Calculated properties

Y–O bond cleavage in Y(OH)F(H2O)-OY(OH)2(H2O) (a cluster model of Y2O3) by H3PO4 in aqueous solution, 3 further explicit waters, etchant at 1 mol/L, a path on which the metal first binds the new group / B3LYP-D4/C-PCM (remark: this method missed its lab check; the vibrations don't confirm a saddle; the metal has fewer neighbors than in many solids, so may react far more easily than its film; the metal may hold too few waters; ωB97M-V's barriers on metals are below measured ones; forms with a further bridge, which can be much lower, were left out) / free energy rise between the two structures that determine the ωB97M-V barrier (25 °C) 26.5 kJ mol⁻¹
breaking of the silicon-hydrogen bond in Si(GeH3)(SiH3)(OH)-H (a molecular model of SiGe) by the F⁻ ion in water, 3 further explicit waters, etchant at 1 mol/L, associative path / B3LYP-D4/C-PCM (remark: this method missed its lab check) / free energy rise between the two structures that determine the ωB97M-V barrier (25 °C) 91.6 kJ mol⁻¹
reaction of the H2PO4⁻ anion with Si(OH)3–OSiH3 (model compound for SiO2) that cleaves the Si–O linkage in water, 3 further explicit waters, etchant at 1 mol/L, associative path / B3LYP-D4/C-PCM (remark: this method missed its lab check) / free energy rise between the two structures that determine the ωB97M-V barrier (25 °C) 63.3 kJ mol⁻¹
Si–O scission in Si(OH)3-OH by HF(aq), 1 further explicit water, etchant at 1 mol/L, associative path / B3LYP-D4/C-PCM (remark: this method missed its lab check) / free energy rise between the two structures that determine the ωB97M-V barrier (25 °C) 86.5 kJ mol⁻¹
the aqueous oxidation of the Si-H bond of Si(OSiH3)(SiH3)2-H (a cluster model of silicon's native oxide) by H2O2, 3 further explicit waters, etchant at 1 mol/L, multistep oxidation / B3LYP-D4/C-PCM (remark: this method missed its lab check) / free energy rise between the two structures that determine the ωB97M-V barrier (25 °C) 120.5 kJ mol⁻¹
reaction of the OH⁻ anion with In(OH)2(H2O)–SbH2 (model compound for InSb) that cleaves the In–Sb linkage in water, 3 further explicit waters, etchant at 1 mol/L, hydrolysis / B3LYP-D4/C-PCM (remark: this method missed its lab check; the metal has fewer neighbors than in many solids, so may react far more easily than its film; the metal may hold too few waters; ωB97M-V's barriers on metals are below measured ones) / free energy rise between the two structures that determine the ωB97M-V barrier (25 °C) 140.6 kJ mol⁻¹
Si-C cleavage by OH⁻(aq) in Si(OH)3-CH(SiH3)2 (cluster model for SiC or SiCO), 3 further explicit waters, etchant at 1 mol/L, associative path / B3LYP-D4/C-PCM (remark: this method missed its lab check) / free energy rise between the two structures that determine the ωB97M-V barrier (25 °C) 100.8 kJ mol⁻¹
the aqueous cleavage of the Si-N bond of SiH3-NHSiH3 (a cluster model of hydrogen-rich nitride or polysilazane) by water (helped by H3PO4), 3 further explicit waters, etchant at 1 mol/L, associative path / B3LYP-D4/C-PCM (remark: this method missed its lab check; ωB97M-V's Si-N barriers are far below those from measured etch rates) / free energy rise between the two structures that determine the ωB97M-V barrier (25 °C) 50.9 kJ mol⁻¹
Ge(SiH3)2F-H + CH3CO3H reaction in water (Ge-H bond oxidation, SiGe cluster model), 3 further explicit waters, etchant at 1 mol/L, multistep oxidation / B3LYP-D4/C-PCM (remark: this method missed its lab check; B3LYP-D4 and ωB97M-V disagree, so the saddle may be misplaced; ωB97M-V's barriers for Ge and SiGe are far above those from measured etch rates) / free energy rise between the two structures that determine the ωB97M-V barrier (25 °C) 85.1 kJ mol⁻¹
B-O bond-breaking step in the etching of borosilicate glass by aqueous F⁻ (cluster model B(OH)2-OSi(OH)3), 3 further explicit waters, etchant at 1 mol/L, associative path / B3LYP-D4/C-PCM (remark: this method missed its lab check) / free energy rise between the two structures that determine the ωB97M-V barrier (25 °C) 62.5 kJ mol⁻¹
Ga–O bond rupture by aqueous HCl attack on gallium silicate modeled as the [Ga(OH)3–OSi(OH)3]⁻ cluster, 3 further explicit waters, etchant at 1 mol/L, its parts already together, a path on which the metal first binds the new group / B3LYP-D4/C-PCM (remark: this method missed its lab check; the metal has fewer neighbors than in many solids, so may react far more easily than its film; the metal may hold too few waters; ωB97M-V's barriers on metals are below measured ones; forms with a further bridge, which can be much lower, were left out) / free energy rise between the two structures that determine the ωB97M-V barrier (25 °C) 48.4 kJ mol⁻¹
breaking of the Si–O bond in the SiO2 model compound SiF3-OSiH3 by HF combined with H3PO4 under aqueous conditions, 3 further explicit waters, etchant at 1 mol/L, its parts already together, associative path / B3LYP-D4/C-PCM (remark: this method missed its lab check) / free energy rise between the two structures that determine the ωB97M-V barrier (25 °C) 33.7 kJ mol⁻¹
aqueous cleavage of the Si-O bond of Si(C2H5)(OH)2-OSiH3 (a cluster model of a low-k film or a silane's monolayer) by water (helped by H3PO4), 3 further explicit waters, etchant at 1 mol/L, associative path / B3LYP-D4/C-PCM (remark: this method missed its lab check) / free energy rise between the two structures that determine the ωB97M-V barrier (25 °C) 103.9 kJ mol⁻¹
cleavage of the Si–N bond in the silicon nitride model cluster Si(NH2)2F-NHSiH3 by aqueous HF2⁻ in the presence of NH4⁺, 3 further explicit waters, etchant at 1 mol/L, its parts already together, associative path / B3LYP-D4/C-PCM (remark: this method missed its lab check; probably overstates the barrier, as another protonated group would leave first; another path, with a much lower barrier, may be taken instead; ωB97M-V's Si-N barriers are far below those from measured etch rates) / free energy rise between the two structures that determine the ωB97M-V barrier (25 °C) 53.4 kJ mol⁻¹
H2O2-induced Si–Ge bond oxidation in aqueous medium for a cluster mimicking SiGe beneath a native oxide film (Si(OSiH3)(GeH3)2-GeH3), 3 further explicit waters, etchant at 1 mol/L, multistep oxidation / B3LYP-D4/C-PCM (remark: this method missed its lab check; ωB97M-V's barriers for Ge and SiGe are far above those from measured etch rates) / free energy rise between the two structures that determine the ωB97M-V barrier (25 °C) 98.4 kJ mol⁻¹
aqueous-phase silicon–nitrogen bond hydrolysis assisted by H3PO4 in silicon nitride modeled as the Si(OH)3-N(SiH3)2 cluster, 3 further explicit waters, etchant at 1 mol/L, associative path / B3LYP-D4/C-PCM (remark: this method missed its lab check; ωB97M-V's Si-N barriers are far below those from measured etch rates) / free energy rise between the two structures that determine the ωB97M-V barrier (25 °C) 66.4 kJ mol⁻¹
the aqueous cleavage of the Si-Si bond of SiH(OH)-SiH2 in the ring SiH(OH)(SiH2)3 (a cluster model of amorphous silicon) by OH⁻, 3 further explicit waters, etchant at 1 mol/L, associative path / B3LYP-D4/C-PCM (remark: this method missed its lab check) / free energy rise between the two structures that determine the ωB97M-V barrier (25 °C) 63.0 kJ mol⁻¹
aqueous-phase silicon–nitrogen bond hydrolysis assisted by HF in silicon nitride modeled as the Si(NH2)2F-NHSiH3 cluster, 3 further explicit waters, etchant at 1 mol/L, associative path / B3LYP-D4/C-PCM (remark: this method missed its lab check; ωB97M-V's Si-N barriers are far below those from measured etch rates) / free energy rise between the two structures that determine the ωB97M-V barrier (25 °C) 30.8 kJ mol⁻¹
aqueous cleavage of the Ge-Ge bond of Ge(OH)2-Ge on an edge of a ten-atom cage cut from germanium and capped with H, as on a (100) face (a cluster model of germanium) by HF, 3 further explicit waters, etchant at 1 mol/L, associative path / B3LYP-D4/C-PCM (remark: this method missed its lab check; ωB97M-V's barriers for Ge and SiGe are far above those from measured etch rates) / free energy rise between the two structures that determine the ωB97M-V barrier (25 °C) 128.7 kJ mol⁻¹
the aqueous cleavage of the Si-H bond of Si(SiH3)(PH2)(OH)-H (a cluster model of silicon with phosphorus) by HF, 3 further explicit waters, etchant at 1 mol/L, associative path / B3LYP-D4/C-PCM (remark: this method missed its lab check) / free energy rise between the two structures that determine the ωB97M-V barrier (25 °C) 74.2 kJ mol⁻¹
water attack on cluster-modeled SiO2 (Si(OH)3-OSiH3) with Si-O bond rupture in aqueous solution, 1 further explicit water, in pure water, associative path / B3LYP-D4/C-PCM (remark: this method missed its lab check) / free energy rise between the two structures that determine the ωB97M-V barrier (25 °C) 119.6 kJ mol⁻¹
Si-H bond cleavage in Si(GeH3)(SiH3)(OH)-H (SiGe cluster model) by aqueous HF2⁻, 3 further explicit waters, etchant at 1 mol/L, associative path / B3LYP-D4/C-PCM (remark: this method missed its lab check) / free energy rise between the two structures that determine the ωB97M-V barrier (25 °C) 69.5 kJ mol⁻¹
Si–N bond cleavage by F⁻ in the silicon nitride cluster model Si(NH2)3-N(SiH3)2 in aqueous solution, 3 further explicit waters, etchant at 1 mol/L, associative path / B3LYP-D4/C-PCM (remark: this method missed its lab check; ωB97M-V's Si-N barriers are far below those from measured etch rates) / free energy rise between the two structures that determine the ωB97M-V barrier (25 °C) 99.0 kJ mol⁻¹
aqueous oxidation of the Si-H bond of Si(OSiH3)(SiH3)(OH)-H (a cluster model of silicon with oxygen) by peracetic acid, 3 further explicit waters, etchant at 1 mol/L, multistep oxidation / B3LYP-D4/C-PCM (remark: this method missed its lab check) / free energy rise between the two structures that determine the ωB97M-V barrier (25 °C) 82.1 kJ mol⁻¹